Relaxed structures from a DFT study of an O vacancy near the interface of orthorhombic HfO2(100) on amorphous Al2O3

They can include metastable forms and reference structures, such as a clean host or a free molecule. Learned potentials proposed many of the starting structures, and made any amorphous part.

A periodic cell (Al54Hf50O180, charge -1, net moment 1 μB), relaxed in HSE06:
284
Lattice="11.2608 0 0 0.0512 11.2991 0 0 0 24.4026" pbc="T T T"
O 7.087 3.951 0.035
O 6.172 1.596 0.088
O 3.606 8.149 0.115
O 7.498 8.655 0.107
O 4.482 10.738 0.09
O 1.374 3.396 0.152
O 4.675 4.475 0.235
O 8.589 6.09 0.165
O 10.046 10.04 0.377
O 8.95 2.182 0.5
O 11.087 6.456 0.522
O 1.81 10.957 0.525
Hf 6.389 11.075 0.945
Hf 1.895 1.659 1.12
Hf 8.824 4.236 1.142
Hf 4.13 6.369 1.058
Hf 11.057 8.318 1.221
Hf 1.065 5.062 1.417
Hf 5.515 3.033 1.465
Hf 7.526 7.194 1.506
Hf 3.241 9.699 1.462
Hf 9.836 0.619 1.553
O 3.759 1.81 1.811
O 8.137 10.905 1.962
O 10.598 4.032 2.074
O 1.536 8.564 2.072
O 5.901 6.163 2.229
O 9.423 7.907 2.409
O 0.429 1.152 2.483
O 2.796 5.633 2.518
O 5.083 10.184 2.453
O 7.29 3.41 2.551
O 6.039 1.212 2.683
O 3.852 7.97 2.72
O 1.627 3.39 2.763
O 8.336 5.65 2.783
O 10.538 10.244 2.847
O 0.393 6.369 3.112
O 7.087 8.515 3.111
O 2.654 10.889 3.13
O 9.37 1.761 3.219
O 4.876 3.934 3.225
Hf 4.332 0.636 3.716
Hf 8.776 9.625 3.698
Hf 11.11 2.882 3.768
Hf 2.11 7.404 3.78
Hf 6.575 5.113 3.856
Hf 7.53 1.832 4.081
Hf 3.062 4.072 4.114
Hf 9.847 6.344 4.081
Hf 5.313 8.617 4.089
Hf 0.81 10.852 4.108
O 3.167 2.011 4.624
O 0.94 8.817 4.649
O 7.693 11.068 4.626
O 9.963 4.311 4.663
O 5.436 6.583 4.709
O 0.15 1.29 5.116
O 2.405 5.819 5.118
O 9.179 8.086 5.073
O 4.677 10.364 5.098
O 6.908 3.536 5.177
O 5.774 1.302 5.348
O 1.304 3.537 5.38
O 8.059 5.814 5.366
O 3.54 8.097 5.355
O 10.328 10.335 5.415
O 8.787 2.023 5.83
O 4.312 4.288 5.843
O 11.069 6.552 5.812
O 6.58 8.831 5.809
O 2.083 11.054 5.834
Hf 1.936 1.784 6.395
Hf 8.707 4.073 6.401
Hf 4.201 6.353 6.403
Hf 10.945 8.603 6.396
Hf 6.469 10.865 6.385
Hf 9.923 0.604 6.732
Hf 5.461 2.869 6.745
Hf 0.953 5.119 6.721
Hf 7.706 7.396 6.727
Hf 3.251 9.657 6.749
O 3.76 1.709 7.293
O 10.531 3.954 7.288
O 6.037 6.221 7.272
O 1.518 8.56 7.286
O 8.261 10.769 7.309
O 0.457 1.111 7.718
O 2.726 5.647 7.699
O 9.475 7.925 7.739
O 7.238 3.413 7.756
O 5.027 10.197 7.775
O 6.122 1.157 8.008
O 1.607 3.374 8.027
O 8.412 5.642 7.967
O 3.903 7.912 7.971
O 10.58 10.162 8.012
O 0.369 6.25 8.426
O 9.372 1.76 8.474
O 4.891 3.972 8.489
O 7.124 8.462 8.47
O 2.687 10.761 8.494
Hf 4.379 0.57 9.027
Hf 11.074 2.84 9.03
Hf 6.608 5.127 9.004
Hf 2.104 7.346 8.976
Hf 8.775 9.658 9.089
Hf 9.848 6.357 9.341
Hf 0.819 10.746 9.29
Hf 7.575 1.854 9.409
Hf 3.089 3.994 9.382
Hf 5.343 8.515 9.504
O 3.183 1.948 9.917
O 5.385 6.501 9.906
O 0.866 8.75 9.868
O 10.015 4.328 9.965
O 7.695 11.158 9.959
O 2.38 5.693 10.229
O 0.182 1.179 10.285
O 6.975 3.582 10.35
O 9.29 8.072 10.378
O 8.024 5.859 10.523
O 4.737 10.312 10.514
O 3.333 8.024 10.551
O 10.247 10.384 10.617
O 5.71 1.352 10.68
O 1.296 3.435 10.692
O 6.88 8.935 10.983
O 8.851 2.034 11.154
O 4.332 4.262 11.207
O 11.075 6.574 11.172
O 2.091 10.854 11.156
Hf 1.879 1.519 11.489
Hf 8.608 4.149 11.63
Hf 4.135 6.36 11.621
Hf 11.016 8.704 11.618
Hf 6.508 10.859 11.688
Hf 0.851 5.042 11.856
Hf 7.823 7.39 11.94
Hf 9.981 0.613 12.14
Hf 3.443 9.459 12.074
Hf 5.32 2.787 12.176
O 10.425 4.112 12.618
O 3.405 1.972 12.707
O 2.39 5.908 12.718
O 8.401 10.669 12.695
O 1.479 8.489 12.771
O 0.408 1.63 12.902
O 7.099 3.407 12.938
O 8.293 5.696 13.06
O 9.646 8.065 13.097
O 11.064 10.313 13.086
O 6.128 0.976 13.176
O 5.256 9.835 13.218
O 3.799 7.708 13.387
Al 5.624 7.783 13.781
O 7.387 8.199 13.825
O 9.401 1.964 13.885
Al 10.933 2.972 13.903
O 1.377 3.857 13.886
O 2.881 10.397 13.851
Al 2.087 7.142 14.011
Al 8.661 9.482 14.04
Al 2.889 2.87 14.144
O 4.416 3.753 14.115
Al 1.212 9.879 14.137
Al 7.882 2.706 14.325
O 0.32 6.347 14.439
Al 7.653 5.727 14.696
O 5.909 6.056 14.721
Al 10.144 7.33 14.699
Al 6.378 0.321 14.78
Al 4.227 9.917 14.955
Al 4.466 5.148 15.145
O 7.763 10.511 15.236
O 2.755 5.796 15.338
O 1.576 8.398 15.265
O 8.048 4.126 15.384
Al 0.975 4.941 15.369
O 5.254 8.471 15.429
O 9.999 9.017 15.38
O 6.976 1.794 15.474
O 2.366 2.089 15.527
O 10.768 3.859 15.553
O 0.788 10.938 15.597
O 8.905 6.559 15.705
O 5.067 11.284 15.783
Al 1.684 0.884 16.473
O 3.239 9.908 16.482
Al 10.993 9.922 16.548
Al 9.332 3.992 16.607
O 4.445 4.869 16.907
Al 6.105 8.111 16.929
Al 2.217 8.612 16.91
Al 8.198 10.264 16.922
Al 7.305 1.978 17.159
O 9.053 2.331 17.231
O 1.164 5.207 17.195
O 7.839 8.593 17.291
Al 2.921 5.64 17.424
O 6.635 6.431 17.384
O 9.799 10.865 17.418
Al 4.347 10.954 17.451
Al 8.533 6.854 17.622
O 7.3 0.293 17.748
O 0.499 1.391 17.714
O 3.084 7.357 17.743
O 2.802 0.633 17.833
O 0.73 9.139 17.786
O 6.425 3.196 17.9
Al 5.927 4.838 17.874
O 5.337 9.369 17.881
O 8.953 5.058 17.963
Al 10.096 1.218 18.134
O 10.293 7.127 18.232
Al 0.218 5.825 18.566
O 5.046 0.264 18.986
Al 1.653 1.08 19.142
O 3.097 5.323 19.259
Al 0.05 8.31 19.278
Al 6.878 0.088 19.454
O 1.21 6.97 19.47
O 5.837 4.933 19.641
Al 4.977 9.197 19.566
O 10.131 2.072 19.729
O 1.657 2.83 19.723
O 10.802 4.707 19.749
O 7.948 6.787 19.705
Al 3.047 7.216 19.72
O 4.964 7.459 19.844
O 3.203 9.173 19.806
Al 8.997 5.122 19.931
O 0.536 11.146 19.955
O 8.696 0.141 20.079
O 9.796 8.868 20.119
Al 3.029 3.871 20.213
O 6.752 1.619 20.346
O 4.423 2.826 20.294
O 8.086 3.678 20.298
Al 6.278 6.446 20.323
O 6.386 9.961 20.34
Al 4.444 1.074 20.419
Al 0.06 3.168 20.378
Al 6.241 3.372 20.433
O 2.759 0.55 20.491
Al 8.545 1.946 20.623
Al 10.212 10.553 20.648
Al 2.053 10.207 20.725
O 0.824 8.91 20.956
Al 8.87 7.671 21.124
O 9.282 5.97 21.549
O 3.026 7.148 21.79
O 2.497 4.279 21.91
O 4.988 0.303 21.95
O 7.715 8.691 22.025
O 0.193 2.741 22.09
O 6.39 6.242 22.06
Al 6.306 10.255 22.09
O 6.18 3.519 22.254
O 8.685 2.059 22.392
O 0.465 6.33 22.433
Al 0.276 8.086 22.394
O 2.77 10.066 22.401
O 10.271 10.534 22.399
O 5.276 8.864 22.547
Al 2.124 5.882 22.633
Al 3.578 8.522 22.791
Al 1.767 2.97 22.887
O 9.827 7.962 22.882
Al 3.632 0.146 23.091
Al 6.567 7.755 23.101
Al 10.017 5.986 23.282
O 2.713 1.601 23.383
Al 7.23 2.493 23.355
Al 10.131 2.466 23.409
Al 6.019 4.971 23.388
Al 8.812 9.552 23.392
O 7.397 10.835 23.389
O 9.996 4.215 23.769
O 0.816 8.903 23.822
Al 0.261 10.646 23.8
O 11.105 1.103 24.216
O 5.887 6.662 24.315
O 2.422 5.816 24.358

A periodic cell (Al54Hf50O180, charge -2), relaxed in HSE06:
284
Lattice="11.2608 0 0 0.0512 11.2991 0 0 0 24.4026" pbc="T T T"
O 7.082 3.957 0.044
O 6.165 1.6 0.088
O 1.372 3.395 0.15
O 3.602 8.149 0.116
O 7.507 8.64 0.098
O 4.476 10.738 0.087
O 4.669 4.476 0.232
O 8.589 6.087 0.169
O 10.043 10.034 0.378
O 8.927 2.18 0.487
O 11.084 6.453 0.518
O 1.804 10.96 0.519
Hf 6.377 11.086 0.955
Hf 1.889 1.66 1.125
Hf 4.127 6.372 1.063
Hf 8.819 4.237 1.151
Hf 11.051 8.312 1.225
Hf 1.063 5.062 1.423
Hf 5.51 3.039 1.47
Hf 7.524 7.195 1.511
Hf 3.235 9.701 1.464
Hf 9.826 0.62 1.558
O 3.754 1.815 1.803
O 8.128 10.905 1.954
O 10.596 4.025 2.067
O 1.529 8.569 2.071
O 5.898 6.163 2.228
O 9.417 7.91 2.41
O 5.076 10.188 2.447
O 0.421 1.155 2.481
O 2.792 5.636 2.519
O 7.285 3.414 2.555
O 6.032 1.216 2.682
O 3.844 7.974 2.716
O 1.622 3.393 2.761
O 8.332 5.652 2.784
O 10.524 10.255 2.85
O 0.384 6.373 3.105
O 7.079 8.52 3.105
O 2.644 10.896 3.122
O 9.36 1.767 3.212
O 4.869 3.939 3.224
Hf 4.324 0.641 3.722
Hf 8.768 9.628 3.709
Hf 11.105 2.882 3.774
Hf 2.1 7.412 3.788
Hf 6.57 5.12 3.865
Hf 7.524 1.837 4.092
Hf 3.057 4.078 4.122
Hf 9.841 6.35 4.094
Hf 5.306 8.622 4.092
Hf 0.801 10.855 4.117
O 3.157 2.017 4.617
O 0.922 8.82 4.645
O 7.685 11.073 4.62
O 9.954 4.312 4.657
O 5.426 6.589 4.705
O 0.138 1.294 5.114
O 2.394 5.826 5.119
O 9.168 8.092 5.074
O 4.668 10.368 5.085
O 6.9 3.542 5.18
O 5.763 1.309 5.343
O 3.529 8.105 5.347
O 1.296 3.54 5.375
O 8.054 5.818 5.366
O 10.316 10.339 5.419
O 8.772 2.021 5.832
O 4.303 4.295 5.838
O 11.06 6.555 5.809
O 6.567 8.836 5.806
O 2.077 11.061 5.825
Hf 1.922 1.787 6.402
Hf 8.7 4.078 6.409
Hf 4.191 6.368 6.413
Hf 10.922 8.611 6.415
Hf 6.453 10.873 6.393
Hf 0.947 5.118 6.726
Hf 7.683 7.404 6.748
Hf 9.898 0.594 6.758
Hf 5.449 2.878 6.752
Hf 3.244 9.662 6.758
O 3.751 1.721 7.28
O 10.525 3.954 7.28
O 6.028 6.202 7.261
O 1.501 8.574 7.278
O 8.235 10.76 7.321
O 0.443 1.11 7.717
O 2.725 5.644 7.699
O 9.458 7.921 7.741
O 5.003 10.236 7.749
O 7.233 3.421 7.761
O 6.117 1.174 8.006
O 1.598 3.377 8.024
O 8.405 5.642 7.968
O 3.897 7.922 7.957
O 10.546 10.165 8.022
O 0.357 6.249 8.41
O 9.363 1.773 8.473
O 4.886 3.968 8.488
O 7.093 8.436 8.48
O 2.671 10.77 8.486
Hf 4.374 0.575 9.024
Hf 11.073 2.839 9.037
Hf 6.601 5.13 9.009
Hf 2.095 7.349 8.964
Hf 8.698 9.636 9.141
Hf 9.849 6.356 9.34
Hf 0.801 10.737 9.293
Hf 7.567 1.879 9.416
Hf 3.085 4.002 9.4
Hf 5.303 8.496 9.612
O 0.827 8.745 9.844
O 3.168 1.946 9.902
O 5.362 6.477 9.899
O 10.003 4.327 9.95
O 7.697 11.207 9.963
O 2.339 5.69 10.229
O 0.168 1.178 10.289
O 6.96 3.599 10.368
O 9.315 8.057 10.381
O 8.023 5.866 10.525
O 3.245 8.041 10.519
O 4.739 10.354 10.526
O 10.232 10.381 10.636
O 5.704 1.379 10.676
O 1.291 3.427 10.692
O 6.999 8.997 10.932
O 2.078 10.844 11.141
O 8.852 2.055 11.159
O 4.309 4.265 11.19
O 11.08 6.566 11.177
Hf 1.888 1.501 11.483
Hf 8.626 4.162 11.636
Hf 4.16 6.43 11.617
Hf 11.029 8.704 11.616
Hf 6.509 10.892 11.692
Hf 0.89 5.055 11.852
Hf 7.83 7.397 11.938
Hf 9.988 0.616 12.134
Hf 3.492 9.433 12.063
Hf 5.332 2.836 12.16
O 10.448 4.116 12.604
O 3.417 1.978 12.692
O 2.416 5.928 12.73
O 8.408 10.694 12.706
O 1.477 8.486 12.782
O 0.42 1.63 12.904
O 7.108 3.459 12.944
O 8.346 5.716 13.068
O 9.652 8.078 13.095
O 11.07 10.32 13.092
O 6.191 1.04 13.166
O 5.315 9.923 13.272
O 3.809 7.748 13.419
Al 5.643 7.755 13.782
O 7.396 8.205 13.817
O 2.903 10.398 13.848
O 9.406 1.972 13.876
Al 10.939 2.976 13.889
O 1.392 3.861 13.889
Al 2.094 7.157 14.013
Al 8.669 9.489 14.031
Al 2.901 2.864 14.133
O 4.425 3.751 14.117
Al 1.234 9.884 14.12
Al 7.864 2.676 14.304
O 0.325 6.349 14.447
Al 6.371 0.292 14.745
Al 7.669 5.697 14.687
Al 10.138 7.323 14.687
O 5.935 6.045 14.757
Al 4.247 9.912 14.944
Al 4.477 5.145 15.141
O 7.771 10.502 15.236
O 1.574 8.402 15.272
O 8.053 4.098 15.378
Al 0.982 4.94 15.364
O 2.766 5.798 15.353
O 5.277 8.464 15.43
O 9.998 9.006 15.387
O 6.982 1.761 15.47
O 2.385 2.086 15.524
O 10.777 3.855 15.548
O 0.802 10.934 15.596
O 8.909 6.542 15.706
O 5.079 11.283 15.79
Al 1.697 0.881 16.464
O 3.26 9.894 16.481
Al 11.01 9.907 16.536
Al 9.337 3.979 16.596
O 4.454 4.86 16.909
Al 6.121 8.103 16.927
Al 2.228 8.608 16.908
Al 8.214 10.254 16.914
Al 7.311 1.961 17.147
O 9.062 2.32 17.226
O 1.17 5.197 17.196
O 7.854 8.584 17.294
Al 2.928 5.635 17.411
O 6.643 6.426 17.405
Al 4.361 10.947 17.443
O 9.818 10.855 17.415
Al 8.542 6.841 17.609
O 0.511 1.392 17.709
O 7.322 0.281 17.754
O 2.808 0.621 17.829
O 3.085 7.349 17.75
O 0.74 9.131 17.789
O 6.439 3.185 17.892
Al 5.938 4.825 17.87
O 5.351 9.358 17.886
O 8.961 5.045 17.959
Al 10.108 1.21 18.119
O 10.298 7.116 18.234
Al 0.224 5.814 18.564
O 5.056 0.267 18.977
Al 1.661 1.071 19.135
O 3.101 5.314 19.257
Al 0.054 8.3 19.275
Al 6.883 0.079 19.452
O 1.211 6.959 19.476
O 5.844 4.918 19.641
Al 4.981 9.182 19.566
O 10.134 2.056 19.722
O 1.662 2.819 19.726
O 10.807 4.695 19.747
O 7.955 6.775 19.712
Al 3.049 7.205 19.716
O 4.966 7.446 19.849
O 3.208 9.162 19.808
Al 9.002 5.115 19.928
O 0.541 11.14 19.954
O 8.695 0.127 20.095
O 9.802 8.859 20.119
Al 3.032 3.865 20.213
O 6.755 1.611 20.346
O 4.426 2.82 20.301
O 8.095 3.668 20.298
Al 6.284 6.433 20.32
O 6.38 9.958 20.344
Al 4.452 1.067 20.414
Al 0.061 3.154 20.373
Al 6.248 3.363 20.443
O 2.768 0.54 20.484
Al 8.548 1.934 20.621
Al 10.217 10.545 20.648
Al 2.057 10.2 20.722
O 0.828 8.904 20.956
Al 8.874 7.662 21.125
O 9.289 5.961 21.55
O 3.03 7.143 21.793
O 2.497 4.276 21.91
O 4.987 0.3 21.95
O 7.717 8.686 22.02
O 0.192 2.736 22.088
O 6.393 6.234 22.059
Al 6.305 10.253 22.093
O 6.193 3.513 22.261
O 8.69 2.053 22.388
O 0.468 6.327 22.433
Al 0.277 8.084 22.395
O 2.772 10.061 22.399
O 10.275 10.528 22.399
O 5.279 8.859 22.549
Al 2.126 5.879 22.636
Al 3.58 8.518 22.792
Al 1.764 2.969 22.887
O 9.827 7.957 22.879
Al 3.629 0.144 23.088
Al 6.57 7.749 23.098
Al 10.018 5.981 23.285
O 2.708 1.598 23.376
Al 7.249 2.492 23.376
Al 10.129 2.464 23.408
Al 6.016 4.968 23.391
Al 8.809 9.547 23.393
O 7.394 10.829 23.392
O 9.992 4.211 23.77
O 0.814 8.9 23.824
Al 0.257 10.644 23.806
O 11.094 1.103 24.219
O 5.882 6.66 24.312
O 2.419 5.815 24.36
